{"formula": "CoNi2Cu2", "sg": "I4/mmm", "xc": "MACE-MPA-0 (machine-learned potential)", "bulk modulus [GPa]": 168}
{"formula": "TaW", "sg": "Imma", "xc": "DFT-PBE", "bulk modulus [GPa]": 246}
{"formula": "GaAlN2", "sg": "P3m1", "xc": "DFT-PBEsol", "bulk modulus [GPa]": 196}
{"formula": "Pb2SSe", "sg": "R-3m", "xc": "DFT-PBEsol", "bulk modulus [GPa]": 57}